First-principles data

Q: What does r²SCAN give for Cd<sub>4</sub>ZnS<sub>5</sub> [R3m, rhombohedral]?
A: The modulus of elasticity in shear is 19 GPa and the elastic modulus (E) is 51 GPa.

Task: estimate the r²SCAN result for K<sub>3</sub>ScV<sub>2</sub>O<sub>8</sub> [P-3m1, trigonal].
Answer: modulus of elasticity in shear 34 GPa and elastic modulus (E) 84 GPa